Within HSE06, Se substituting for N (site 2 of 3) in SrZnC2N4 [P21/m] (1 in 16) is found to have a substitution energy E$_{sub}$ of 2.6 eV.

SnZnCs$_2$Te$_2$Se$_2$ [C2] was studied in r2SCAN, where its hole conductivity effective mass (directional harmonic mean) equals 0.673 m_e, its G$_{VRH}$ equals 10.08 GPa, its Young's modulus E in the Hill approximation equals 25.61 GPa, its ΔE$_{mix}$ vs. I$\bar{4}$2m Cs$_2$ZnSnTe$_4$ and I$\bar{4}$2m Cs$_2$ZnSnSe$_4$ equals 14.61 meV atom⁻¹, its VRH Poisson's ratio equals 0.270 and its polycrystalline longitudinal sound velocity equals 2.544 km/s.

The neutral $\mathrm{V_{Y}}$ defect in GaY$_2$Si$_2$ [P4/mbm] (30-atom simulation cell) was studied in OFR2, where its average DOS within approximately ±0.4 eV of the Fermi level equals 0.391 states/eV per atom.

A (110) slab of Heusler SnCuRh$_2$ [Fm$\bar{3}$m] (8.7-Å-thick slab) was studied in HSE06, where its average DOS within approximately ±0.2 eV of the Fermi level equals 0.418 states/eV per atom.

The $\mathrm{Mo_{Nb}}$ defect in GaNbF$_6$ [P312] (substitution level 1/6) was studied in PBEsol (remark: doubtful), where its largest single-site spin moment (m$_{max}$) equals 0.593 μ_B.

Within vdW-DF3-opt2, a (010) film of VMo3 (about 9 Å thick ({110} on the underlying cubic axes), with Nb for the outermost V) (remark: doubtful) is found to have an average DOS within approximately ±0.2 eV of the Fermi level of 0.771 states/eV per atom.

A neutral Sc vacancy in Sc2HfS4 [Cmmm] (28-atom cell) was studied in vdW-DF-C09, where its average DOS within approximately ±0.4 eV of the Fermi level equals 0.346 states/eV per atom.

The $\mathrm{Ga_{Cd}}$ defect (site 6 of 7) in Cd$_7$MgSSe$_7$ [P3m1] (substitution level 1/21) was studied in optPBE-vdW (remark: doubtful: it includes the strain energy of another functional's geometry), where its substitution energy E$_{sub}$ equals 0.7 eV.

Within PBEsol, the neutral $\mathrm{V_{Co}}$ defect in AlCo$_2$Ge$_2$ [P$\bar{3}$m1] (30-atom simulation cell) is found to have an average DOS within approximately ±0.4 eV of the Fermi level of 0.390 states/eV per atom.

The neutral $\mathrm{V_{Al}}$ defect (5-fold site) in Al$_3$Ga$_4$ZnSr$_2$ [P$\bar{4}$m2] (30-atom supercell, referenced to the pure elements) was studied in WC (remark: doubtful: it includes the strain energy of another functional's geometry), where its ΔE$_f$ equals 0.9 eV.

A (101) slab of Cu$_2$Pt$_3$W [P4/mmm] (10.7-Å-thick slab) was studied in r2SCAN, where its average DOS within approximately ±0.2 eV of the Fermi level equals 0.595 states/eV per atom.

Within r2SCAN, a (010) slab of Y$_6$Sb$_5$Se [C2/m] (19.2-Å-thick slab) is found to have a work function of 3.9 eV.

The neutral $\mathrm{V_{Ga}}$ defect in GaIn$_2$P$_3$ [P$\bar{4}$m2] (24-atom simulation cell) was studied in DD-RSH-CAM (remark: doubtful), where its net magnetic moment of the simulation cell (spin only) equals 0.250 μ_B and its largest single-site spin moment (m$_{max}$) equals 0.113 μ_B.

Within HSE06, Al$_2$Cu$_2$PtCoZr$_2$ [P$\bar{4}$m2] is found to have an average DOS within approximately ±0.4 eV of the Fermi level of 0.455 states/eV per atom.

A (010) slab of potassium tetrafluoromanganate(III) (KMnF$_4$) [P2$_1$/c] (7.7-Å-thick slab) was studied in PBEsol+U, where its CBM depth below vacuum equals 3.7 eV.

A (001) slab of FeTlBr$_3$ [Pnma] (7.5-Å-thick slab) was studied in r2SCAN+rVV10, where its CBM depth below vacuum equals 3.8 eV.